CeRhAs (Pnma) / r²SCAN / net spin moment: 0.00 μB/atom
Y6FeBr10 (P-1) / r²SCAN+rVV10 / E_VBM − E_VBM(opposite spin): 0.25 eV / energy separation between the spin-up and spin-down conduction band minima: 0.79 eV
sodium tetrafluoroaluminate (Cmcm) / r²SCAN / band-gap shift per unit pressure: 63.5 meV/GPa / calculated volumetric deformation potential of the energy gap: -4.48 eV / calculated direct-gap volume deformation potential aV: -4.48 eV / K: 70.7 GPa
Cl4FInK2 (P4/mmm) / r²SCAN+rVV10 / 3p orbital population per Cl atom (occupied states): 5.6 / normalized first moment of the occupied Cl 3p projected density of states about the VBM: -1.14 eV / 2p orbital population per F atom (occupied states): 5.6 / normalized first moment of the occupied F 2p projected density of states about the VBM: -3.36 eV
In7Mg3 (C2/m) / r²SCAN / (ρλ)_max (worst transport axis): 11.8 ×10⁻¹⁶ Ω m²
ferrous chloride (C2/m) / r²SCAN+U+rVV10 / Weiss temperature: 14 K; vs measured: FeCl2 (R-3m): Curie-Weiss temperature 20.4 K (magnetic susceptibility)
CdCe2N2Te2 (P42/nmc) / r²SCAN / electron effective mass m*: 14.00 m₀
BrCl2DyNSm (C2/m) / r²SCAN+rVV10 / b-axis hole mass mh,b: 0.74 m₀
Na3Nd2PmTe6 (C2/m) / r²SCAN+rVV10 / electron effective mass m*: 0.44 m₀
Ba2Cu3NiSi2 (P3m1) / r²SCAN / volume-specific absorption cross-section σ_abs/V of a small sphere in H₂O (400–700 nm): 28 μm²/μm³ / volume-specific absorption cross-section σ_abs/V of a small sphere in H₂O (700–1350 nm): 6.0 μm²/μm³
AlHf3Zn2 (P4/mmm) / r²SCAN / 5d orbital population per Hf atom (occupied states): 3.5 / occupied Hf 5d band center relative to the Fermi level: -2.00 eV / 3d orbital population per Zn atom (occupied states): 9.9 / occupied Zn 3d band center relative to the Fermi level: -7.41 eV / 3p orbital population per Al atom (occupied states): 2.3 / occupied Al 3p band center relative to the Fermi level: -3.13 eV
CrF6FeIn (C2) / r²SCAN+U / calculated direct band gap: 3.13 eV